First-principles data

gas-phase oxidative addition CoCp(CO) + HBr → CoHCpBr(CO) | collision-limit rate theory on PW6B95-D3(BJ)//ωB97X-D3(BJ) (remark: the same calculation in ωB97M-V missed its lab check on rates; no saddle was found, and the real rate may be far lower; a species has a lower, rearranged form; needs a change of spin, so may be far slower; another path, which needs no crossing of spins, may set the rate; may be far slower at low pressure) | singlet-channel upper bound on log₁₀[k∞(100 °C)/(cm³ molecule⁻¹ s⁻¹)]: -9.5 | singlet-channel upper bound on log₁₀[k∞(200 °C)/(cm³ molecule⁻¹ s⁻¹)]: -9.5 | singlet-channel upper bound on log₁₀[k∞(300 °C)/(cm³ molecule⁻¹ s⁻¹)]: -9.5 | singlet-channel upper bound on log₁₀[k∞(400 °C)/(cm³ molecule⁻¹ s⁻¹)]: -9.7
gas-phase protolysis Cu(dmap)2 + H2O2 → Cu(dmap)(OOH) + Hdmap, Hdmap: 1-dimethylamino-2-propanol, dmap: 1-dimethylamino-2-propoxide | collision-limit rate theory on PW6B95-D3(BJ)//ωB97X-D3(BJ) (remark: the same calculation in ωB97M-V missed its lab check on rates; no saddle was found, and the real rate may be far lower) | base-10 logarithm of an upper limit to the limiting high-pressure rate constant k∞ in cm³ molecule⁻¹ s⁻¹ at 100 °C: -15.7 | base-10 logarithm of an upper limit to the limiting high-pressure rate constant k∞ in cm³ molecule⁻¹ s⁻¹ at 200 °C: -13.8 | base-10 logarithm of an upper limit to the limiting high-pressure rate constant k∞ in cm³ molecule⁻¹ s⁻¹ at 300 °C: -12.6 | base-10 logarithm of an upper limit to the limiting high-pressure rate constant k∞ in cm³ molecule⁻¹ s⁻¹ at 400 °C: -11.7
gas-phase ligand-exchange reaction Al(C2H5)F2 + Zn(C2H5)2 → Al(C2H5)2F + Zn(C2H5)F | collision-limit rate theory on PBE0-D3(BJ)//ωB97X-D3(BJ) (remark: not checked against measurements; no saddle was found, and the real rate may be far lower; one step's saddle wasn't found in DFT) | base-10 logarithm of an upper limit to the limiting high-pressure rate constant k∞ in cm³ molecule⁻¹ s⁻¹ at 100 °C: -19.8 | base-10 logarithm of an upper limit to the limiting high-pressure rate constant k∞ in cm³ molecule⁻¹ s⁻¹ at 200 °C: -17.6 | base-10 logarithm of an upper limit to the limiting high-pressure rate constant k∞ in cm³ molecule⁻¹ s⁻¹ at 300 °C: -16.1 | base-10 logarithm of an upper limit to the limiting high-pressure rate constant k∞ in cm³ molecule⁻¹ s⁻¹ at 400 °C: -15.1
the gas-phase ligand exchange TaHF4 + AlH3 → TaH2F3 + AlH2F | collision-limit rate theory on PW6B95-D3(BJ)//ωB97X-D3(BJ) (remark: not checked against measurements; no saddle was found, and the real rate may be far lower; the pair may be trapped as a complex) | base-10 logarithm of an upper limit to the limiting high-pressure rate constant k∞ in cm³ molecule⁻¹ s⁻¹ at 100 °C: -9.4 | base-10 logarithm of an upper limit to the limiting high-pressure rate constant k∞ in cm³ molecule⁻¹ s⁻¹ at 200 °C: -9.4 | base-10 logarithm of an upper limit to the limiting high-pressure rate constant k∞ in cm³ molecule⁻¹ s⁻¹ at 300 °C: -9.3 | base-10 logarithm of an upper limit to the limiting high-pressure rate constant k∞ in cm³ molecule⁻¹ s⁻¹ at 400 °C: -9.3
the gas-phase oxidative addition NbHCp2 + SiH4 → NbH2(SiH3)Cp2 | collision theory for hard spheres 5 Å across (remark: not checked against measurements; no saddle was found, and the real rate may be far lower; needs a change of spin, so may be far slower; may be far slower at low pressure) | singlet-channel upper bound on log₁₀[k∞(100 °C)/(cm³ molecule⁻¹ s⁻¹)]: -9.4 | singlet-channel upper bound on log₁₀[k∞(200 °C)/(cm³ molecule⁻¹ s⁻¹)]: -9.3 | singlet-channel upper bound on log₁₀[k∞(300 °C)/(cm³ molecule⁻¹ s⁻¹)]: -9.3 | singlet-channel upper bound on log₁₀[k∞(400 °C)/(cm³ molecule⁻¹ s⁻¹)]: -9.3
the gas-phase protolysis RhCl(PF3)2 + (CH3)3CNH2 → Rh((CH3)3CNH)(PF3)2 + HCl | collision-limit rate theory on PBE0-D3(BJ)//ωB97X-D3(BJ) (remark: the same calculation in ωB97M-V missed its lab check on rates; no saddle was found, and the real rate may be far lower; the pair may be trapped as a complex) | base-10 logarithm of an upper limit to the limiting high-pressure rate constant k∞ in cm³ molecule⁻¹ s⁻¹ at 100 °C: -20.4 | base-10 logarithm of an upper limit to the limiting high-pressure rate constant k∞ in cm³ molecule⁻¹ s⁻¹ at 200 °C: -18.5 | base-10 logarithm of an upper limit to the limiting high-pressure rate constant k∞ in cm³ molecule⁻¹ s⁻¹ at 300 °C: -17.2 | base-10 logarithm of an upper limit to the limiting high-pressure rate constant k∞ in cm³ molecule⁻¹ s⁻¹ at 400 °C: -16.3
the gas-phase ligand exchange InH2(CH3) + AlH3 → InH3 + AlH2(CH3) | collision theory for hard spheres 5 Å across (remark: not checked against measurements; no saddle was found, and the real rate may be far lower; a second search found a slower path, over a saddle) | base-10 logarithm of an upper limit to the limiting high-pressure rate constant k∞ in cm³ molecule⁻¹ s⁻¹ at 100 °C: -9.4 | base-10 logarithm of an upper limit to the limiting high-pressure rate constant k∞ in cm³ molecule⁻¹ s⁻¹ at 200 °C: -9.3 | base-10 logarithm of an upper limit to the limiting high-pressure rate constant k∞ in cm³ molecule⁻¹ s⁻¹ at 300 °C: -9.3 | base-10 logarithm of an upper limit to the limiting high-pressure rate constant k∞ in cm³ molecule⁻¹ s⁻¹ at 400 °C: -9.2
gas-phase proton-transfer reaction Sc(OH)2Cl + H2O → Sc(OH)3 + HCl | collision-limit rate theory on ωB97M-V//ωB97X-D3(BJ) (remark: this method missed its lab check on rates; no saddle was found, and the real rate may be far lower; a structure keeps a stray imaginary mode) | base-10 logarithm of an upper limit to the limiting high-pressure rate constant k∞ in cm³ molecule⁻¹ s⁻¹ at 100 °C: -16.3 | base-10 logarithm of an upper limit to the limiting high-pressure rate constant k∞ in cm³ molecule⁻¹ s⁻¹ at 200 °C: -14.8 | base-10 logarithm of an upper limit to the limiting high-pressure rate constant k∞ in cm³ molecule⁻¹ s⁻¹ at 300 °C: -13.8 | base-10 logarithm of an upper limit to the limiting high-pressure rate constant k∞ in cm³ molecule⁻¹ s⁻¹ at 400 °C: -13.1
vapor-phase conversion of ZrF4 to Zr((CH3)3CNH)F3 by protonolysis with (CH3)3CNH2 (byproduct HF) | collision-limit rate theory on CCSD(T)//ωB97X-D3(BJ) (remark: the same calculation in ωB97M-V missed its lab check on rates; no saddle was found, and the real rate may be far lower) | base-10 logarithm of an upper limit to the limiting high-pressure rate constant k∞ in cm³ molecule⁻¹ s⁻¹ at 100 °C: -22.6 | base-10 logarithm of an upper limit to the limiting high-pressure rate constant k∞ in cm³ molecule⁻¹ s⁻¹ at 200 °C: -20.0 | base-10 logarithm of an upper limit to the limiting high-pressure rate constant k∞ in cm³ molecule⁻¹ s⁻¹ at 300 °C: -18.3 | base-10 logarithm of an upper limit to the limiting high-pressure rate constant k∞ in cm³ molecule⁻¹ s⁻¹ at 400 °C: -17.1
gas-phase ligand-exchange reaction TaHBr4 + AlH3 → TaH2Br3 + AlH2Br | collision theory for hard spheres 5 Å across (remark: not checked against measurements; no saddle was found, and the real rate may be far lower; the pair may be trapped as a complex) | base-10 logarithm of an upper limit to the limiting high-pressure rate constant k∞ in cm³ molecule⁻¹ s⁻¹ at 100 °C: -9.4 | base-10 logarithm of an upper limit to the limiting high-pressure rate constant k∞ in cm³ molecule⁻¹ s⁻¹ at 200 °C: -9.3 | base-10 logarithm of an upper limit to the limiting high-pressure rate constant k∞ in cm³ molecule⁻¹ s⁻¹ at 300 °C: -9.3 | base-10 logarithm of an upper limit to the limiting high-pressure rate constant k∞ in cm³ molecule⁻¹ s⁻¹ at 400 °C: -9.3
the gas-phase ligand exchange ZrHCl3 + BH3 → ZrH2Cl2 + BH2Cl | collision-limit rate theory on ωB97M-V//ωB97X-D3(BJ) (remark: not checked against measurements; no saddle was found, and the real rate may be far lower; the pair may be trapped as a complex) | base-10 logarithm of an upper limit to the limiting high-pressure rate constant k∞ in cm³ molecule⁻¹ s⁻¹ at 100 °C: -23.8 | base-10 logarithm of an upper limit to the limiting high-pressure rate constant k∞ in cm³ molecule⁻¹ s⁻¹ at 200 °C: -20.4 | base-10 logarithm of an upper limit to the limiting high-pressure rate constant k∞ in cm³ molecule⁻¹ s⁻¹ at 300 °C: -18.3 | base-10 logarithm of an upper limit to the limiting high-pressure rate constant k∞ in cm³ molecule⁻¹ s⁻¹ at 400 °C: -16.7
gas-phase ligand-exchange reaction AlF3 + In(CH3)3 → Al(CH3)F2 + In(CH3)2F | collision-limit rate theory on ωB97M-V//ωB97X-D3(BJ) (remark: not checked against measurements; no saddle was found, and the real rate may be far lower; the pair may be trapped as a complex) | base-10 logarithm of an upper limit to the limiting high-pressure rate constant k∞ in cm³ molecule⁻¹ s⁻¹ at 100 °C: -15.0 | base-10 logarithm of an upper limit to the limiting high-pressure rate constant k∞ in cm³ molecule⁻¹ s⁻¹ at 200 °C: -13.7 | base-10 logarithm of an upper limit to the limiting high-pressure rate constant k∞ in cm³ molecule⁻¹ s⁻¹ at 300 °C: -12.9 | base-10 logarithm of an upper limit to the limiting high-pressure rate constant k∞ in cm³ molecule⁻¹ s⁻¹ at 400 °C: -12.3
gas-phase proton-transfer reaction AlHF2 + H2 → AlH2F + HF | collision-limit rate theory on PBE0-D3(BJ)//ωB97X-D3(BJ) (remark: the same calculation in ωB97M-V missed its lab check on rates; no saddle was found, and the real rate may be far lower) | base-10 logarithm of an upper limit to the limiting high-pressure rate constant k∞ in cm³ molecule⁻¹ s⁻¹ at 100 °C: -31.5 | base-10 logarithm of an upper limit to the limiting high-pressure rate constant k∞ in cm³ molecule⁻¹ s⁻¹ at 200 °C: -26.5 | base-10 logarithm of an upper limit to the limiting high-pressure rate constant k∞ in cm³ molecule⁻¹ s⁻¹ at 300 °C: -23.3 | base-10 logarithm of an upper limit to the limiting high-pressure rate constant k∞ in cm³ molecule⁻¹ s⁻¹ at 400 °C: -21.1